| Crystal | Symmetry | Case | Method | Remark | Result |
|---|---|---|---|---|---|
| gas-phase ion-pair formation e⁻ + WCpH → WCp⁺ + H⁻ + e⁻ | - | - | ωB97M-V//ωB97X-D3(BJ) | not checked against measurements; a ground state's spin is unsure | thermochemical threshold energy at 0 K 9.06 eV |
| zinc oxide (ZnO) | P63mc | Mg_Zn at the (11-20) prismatic stacking fault, 1/2[1-101] translation, in the 0 charge state | r²SCAN | not checked against measurements | segregation energy (on the site nearest the fault plane, negative if bound) 0.039 eV; segregation energy (on the lowest site near the fault, negative if bound) -0.016 eV |
| diamond (C) | - | H_i migration, path: the lowest for long-range travel, charge -1 | r²SCAN | this method missed its lab check | migration volume (positive if pressure raises the barrier) -0.4 Å³; slope of the migration barrier with tensile biaxial strain in the (001) plane (minimum over orientations) -28 meV/%; slope of the migration barrier with tensile biaxial strain in the (001) plane (maximum over orientations) 121 meV/%; slope of the migration barrier with tensile strain under uniaxial stress along [110] (minimum over orientations) -136 meV/%; slope of the migration barrier with tensile strain under uniaxial stress along [110] (maximum over orientations) 108 meV/% |
| cyclo[CCHCHCHCHCH] adsorbed on Si-terminated hexagonal MoSi2(10-11) | - | - | rev-vdW-DF2 | - | shortest bond from adsorbate C to surface Si 1.88 Å; longest C-C bond length within the adsorbate 1.41 Å |